First-principles data

[r²SCAN] cubic GaP, substitutional Cd impurity at the Ga site, in its lowest form at each charge (remark: not checked against measurements): isotropic principal value of the elastic dipole (positive if it expands the crystal) (charge -1, Fermi level at the valence band top) = 4.8 eV
[DD-r²SCAN] hafnon (HfSiO4), substitutional Cu impurity at the Hf site, net spin 4 μB at charge +1 and 3 μB at charge 0 (remark: the same atoms are lower as another defect; the spin is unsure; such values missed their lab check): emission width at 0 K (electron capture at charge +1) = 0.54 eV
[harmonic transition-state theory on rev-vdW-DF2] AlBr2Cl* → AlBrCl* + Br* over the clean Al-terminated D023-ZrAl3(110) surface (remark: this method missed its lab check on barriers): log10 of the forward rate constant in s⁻¹ (200 °C) = 12.1, log10 of the forward rate constant in s⁻¹ (300 °C) = 12.2, log10 of the forward rate constant in s⁻¹ (400 °C) = 12.2, log10 of the backward rate constant in s⁻¹ (300 °C, per site at unit coverages) = 10.8, log10 of the reaction probability per collision from the gas (300 °C) = 0.0
[PBEsol on HSE06 geometries] α-Al2O3 (space group R-3c), Hf on Al's site next to Zn on Al's site, charge -1, spin 1/2, about C1 symmetry, nucleus: Al with 6 O at 1.85 to 2.00 Å, 3.52 Å from the atom with the most spin (remark: the isotropic part lacks core polarization): isotropic ²⁷Al hyperfine coupling a = 11.0 MHz, axial ²⁷Al hyperfine coupling b (A∥ = a + 2b) = 1.32 MHz
[PBEsol ΔSCF on r²SCAN+rVV10 geometries] (101) surface of α-cristobalite SiO2 with a single-silanol density of 4.9 nm⁻², N atom (in C8H19HfN2O2; bonded to 2 C and Hf; one of 2 alike) of the adsorbed product of the step O-Hf(NEtMe)3* + AcOH → O-Hf(NEtMe)2(OAc)* + HNEtMe (earlier: Hf(NEtMe)4 binds at O-H and loses NEtMe as HNEtMe), coverage 0.61 per nm² (remark: not checked against measurements; the product may have lower forms): core-level N 1s binding-energy shift (relative to N bonded to 2 C and Hf in gaseous Hf(NEtMe)4) = -0.07 eV
[r²SCAN] Ru (space group P63/mmc), ordered substitutional alloy with Pd occupying 1/16 of the Ru sites, neutral Ru15Pd cell of symmetry P-6m2, in tension along [0001], other stresses relaxed (remark: run without spin, though a magnetic state lies lower at the highest stress): transverse strain (perpendicular to the load and to [2-1-10], at 12.5% tensile strain) = -2.3 %, transverse strain (perpendicular to the load and to [2-1-10], at 15% tensile strain) = -2.8 %, transverse strain (perpendicular to the load and to [2-1-10], at 17.5% tensile strain) = -3.2 %
[r²SCAN ΔSCF on r²SCAN+rVV10 geometries] bare monoclinic ZrO2(-111), O atom (in CH3O; bonded to C, and to 2 Zr of the surface) of reacted SiMe3(OMe) (split into C3H9Si (on O) and CH3O (on Zr)), coverage 0.75 per nm² (remark: its lab check passed, but had no case like this; other products may be lower): core-level O 1s binding energy (from the vacuum level of the adsorbate-free surface, calibrated to one measured line) = 535.97 eV, core-level O 1s binding-energy shift (relative to the substrate's own line) = 0.82 eV, initial-state part of the O 1s shift (relative to the substrate's own line) = 0.03 eV, final-state (screening) part of the O 1s shift (relative to the substrate's own line) = 0.79 eV
[GGA-PBEsol] theta-TaN (space group P-6m2), Ag migration by the vacancy mechanism, path: the lowest for long-range travel within one plane, on Ta's site, paired with a vacancy of Ta (remark: not checked against measurements): migration barrier at a hydrostatic volume change of -1.5% = 2.935 eV, migration barrier at a hydrostatic volume change of +1.5% = 2.896 eV, migration barrier at -2% biaxial strain in the (001) plane = 3.028 eV, migration barrier at +2% biaxial strain in the (001) plane = 2.762 eV, migration barrier at -1% strain under uniaxial stress along [100] in the most favourable orientation = 2.835 eV, migration barrier at +1% strain under uniaxial stress along [100] in the most favourable orientation = 2.836 eV
[GGA-PBEsol] β-Si3N4(0001) surface terminated with 6.0 NH2 and 6.0 NH per nm², band of the Si-N stretch of NH2 bonded to Si (3 modes per cell) at the reacting site before the step N-H* + Ru(EtCp)(dmpd) → N-Ru(EtCp)* + Hdmpd (dmpd = 2,4-dimethylpentadienyl), 1.5 nm² cell: mean length of the stretching bonds = 1.732 Å
[r²SCAN] GaAl7N8 (space group Cm), Mg interstitial, an ordered alloy: Bader charge of the Mg atom (defect charge +2) = 1.67 e, Bader charge of the Mg atom (defect charge 0) = 1.67 e
[RPBE on rescaled r²SCAN geometries] TiAl (space group P4/mmm), chlorine trapped by the titanium vacancy, Cl next to 4 Ti and 4 Al, one Al atom moved from its own site to a site of Ti, including the vacancy's formation, Cl taken from Cl2 gas, removed Ti referred to the pure element (remark: not checked against measurements; run without spin, though r2SCAN would give the crystal moments): solution energy (without zero-point energy) = 1.68 eV, solution energy (with zero-point energy from r2SCAN) = 1.70 eV
[r²SCAN] rock salt ZnO with Se on 2.08% of the anion sites, stress-free, Zn48O47Se cell (remark: the same calculation in r2SCAN+rVV10 missed its lab check): energy relative to the wurtzite phase = 237.3 meV per formula unit
[rev-vdW-DF2//r²SCAN+rVV10] silicon (001)-2x1 passivated with hydrogen except at the sites involved, reaction Br* + H* → HBr(g) (recombinative desorption) at facing atoms of two dimer rows (Si-Br and Ge-H), 2.36 nm² cell (remark: r2SCAN+rVV10 missed its lab check on barriers; no saddle was found): activation barrier = 2.94 eV
[ωB97M(2) with measured sublimation enthalpies and rev-vdW-DF2's formation energy of the solid] the reaction Ni(CH2CHCH2)Cp(g) + 3 SiH4(g) → NiSi2(s) + CpH(g) + SiH3CH2CHCH2(g) + 4 H2(g) (remark: the same calculation in ωB97M-V missed its lab check): reaction enthalpy at 298 K = -0.82 eV
[r²SCAN+rVV10] Ru(EtCp)2 adsorbed on aminated monoclinic HfO2(001), with 3.8 bridging NH2 and 3.8 bridging OH per nm², coverage 0.95 per nm², intact (remark: the surface is metastable, as it has a lower form): net Bader charge on the adsorbate = -0.01 e, vacuum level shift on adsorption = -0.06 eV
[optB86b-vdW on r²SCAN geometries] Pd2Si (space group P-62m), dissolved Mo, rich limits set by the pure elements or spontaneous vacancies, ignoring other compounds (remark: not checked against measurements; a lower, disordered structure isn't counted; this route is in doubt): equilibrium activation energy of diffusion as an interstitial, from its most stable site (Pd-rich) = 2.81 eV, equilibrium activation energy of diffusion as an interstitial, from its most stable site (Si-rich) = 3.46 eV
[HSE06 on r²SCAN geometries] amorphous In-Ga-Zn oxide (In:Ga:Zn = 1:1:2), O atom (bonded to 3 In and 1 Zn; 3.12 Å from the defect) at an O vacancy holding two H (charge +2; as one H on metal and a hydroxyl; the missing O was bonded to 1 Ga and 2 Zn; nearest metals Ga at 1.9 Å, Zn at 2.0 Å, Zn at 2.5 Å, Ga at 3.3 Å and Zn at 3.4 Å) (remark: such values missed their lab check; a learned potential made the glass): quadrupole coupling C_Q of ¹⁷O = 3.16 MHz
[r²SCAN+rVV10] 4H-SiC(0001), with one H on each top Si atom, etch step (*C)3Si• + SF6(g) → (*C)3SiF + SF5(g) (the dangling bond taking F from SF6), 0.98 nm² cell (remark: on the hexagonally stacked one of this polytype's two terraces): highest occupied level of the slab (before the step, relative to vacuum) = -5.37 eV, lowest unoccupied level of the slab (before the step, relative to vacuum) = -3.63 eV, change in the cell's outward dipole (at the transition state, from the surface before the step) = -0.20 e Å
[PBE0-D3(BJ)/SMD//B3LYP-D4] breaking of the Sc-O bond by aqueous F⁻ in scandium silicate modeled as the cluster Sc(OH)2(H2O)-OSi(OH)3, 3 further explicit waters, etchant at 1 mol/L, a path on which the metal first binds the new group (remark: this method missed its lab check; includes the metal's uptake of water; the metal may hold too few waters; forms with a further bridge, which can be much lower, were left out): Gibbs energy of the reactant complex relative to the separated reactants (25 °C) = -33.5 kJ/mol, Gibbs energy of the first transition state relative to the separated reactants (Sc-F forms, 25 °C) = -10.5 kJ/mol, Gibbs energy of the first intermediate relative to the separated reactants (with the bond whole and a new group other than water on the metal, 25 °C) = -54.5 kJ/mol, Gibbs energy of the second transition state relative to the separated reactants (2 H transfers, 25 °C) = -31.2 kJ/mol, Gibbs energy of the second intermediate relative to the separated reactants (with the bond whole and a new group other than water on the metal, 25 °C) = -29.4 kJ/mol, Gibbs energy of the third transition state relative to the separated reactants (Sc-O breaks, 25 °C) = -16.5 kJ/mol
[r²SCAN] zincblende GaAs (space group F-43m), Mg-H pair (Mg(Ga)–H(i)), charge 0, Cs symmetry, local vibrational mode: the 3rd highest of 5, shared by the defect's Mg and H (remark: the cell may be too small): share of the mode's kinetic energy (on the defect's Mg) = 0.52, share of the mode's kinetic energy (on the defect's H) = 0.34, share of the mode's kinetic energy (on an As 2.47 Å from the defect's Mg, the higher in share of 2 such) = 0.06, share of the mode's kinetic energy (on an As 2.47 Å from the defect's Mg, the lower in share of 2 such) = 0.06, angle of the motion from a ⟨110⟩ direction (for the defect's Mg) = 0 degrees
[harmonic transition-state theory on RPBE//rev-vdW-DF2] reaction Mo(PhEt)* + O* → Mo* + cyclo[C(CH2CH3)(O)CHCHCHCHCH]* on Mo(321), PhEt: ethylbenzene (remark: an adsorbate's ring lies on the surface, and has nearly left its metal; the saddle is only one stage's, and another may be higher; the barrier may be too low, as DFT didn't follow the whole path; DFT didn't follow the whole path): log10 of the forward rate constant in s⁻¹ (200 °C, per site at unit coverages) = -13.2, log10 of the forward rate constant in s⁻¹ (300 °C, per site at unit coverages) = -8.7, log10 of the forward rate constant in s⁻¹ (400 °C, per site at unit coverages) = -5.5
[HSE] polar o-ZrO2 co-doped on the cation sublattice with Ge (6.25%) and Sn (6.25%), stress-free, one quasi-random Zr28Ge2Sn2O64 cell (remark: not checked against measurements; the polar phase is strongly distorted): computed band gap (counting any defect levels) = 5.63 eV
[r²SCAN] β-Ga2O3, Be-Fe pair (Be(Ga)–Fe(Ga)), in its lowest form at each charge (remark: not checked against measurements): relaxation volume (charge +1, Fermi level at the valence band top) = -8.9 Å³, relaxation volume (charge +1, Fermi level at the conduction band bottom) = -1.7 Å³
[ωB97M-V/SMD//B3LYP-D4 with no outer waters] [Pb(C6H6O7)(H2O)5] in aqueous solution, distorted pentagonal pyramidal, singlet, ligand bound by 1 carboxyl O, protonated at alcohol O and carboxyl O; ligand, in any protonation state: citrate: intrinsic atomic orbital charge on Pb = 1.29 e, intrinsic atomic orbital charge on the citrate ligand = -1.53 e, mean intrinsic atomic orbital charge per water ligand = 0.05 e, intrinsic atomic orbital charge on the most positive H = 0.419 e